Pd2AgGa, (110) film, about 8 Å thick by GGA-PBEsol → lattice constant a 4.118 Å, lattice constant b 7.005 Å, mean distance to the nearest neighbour 2.593 Å, height between the outermost atoms 6.585 Å
hexagonal Ga2S3, point defect Cd_Ga (site 2 of 2), 1 in 12 by HSE → lattice constant a 6.587 Å, lattice constant c 18.24 Å, mean distance from the doped site to its 4 nearest neighbours 2.537 Å, change in volume per atom 1.908 %